Simulation summary

[r²SCAN+rVV10] wurtzite Ga0.67Sc0.33N(0001) thin-film capacitor with its top and bottom Ta(110) electrodes shorted together, film of 8 cation monolayers, minority cations ordered in zigzag chains, bcc Ta strained in-plane to the film, single-domain (remark: not checked against measurements; the electrode is strained by up to 6.4%; an interface reacted; rough, as the potential in the film isn't linear): electric flux density D at mid-thickness of the film = 115.6 μC/cm2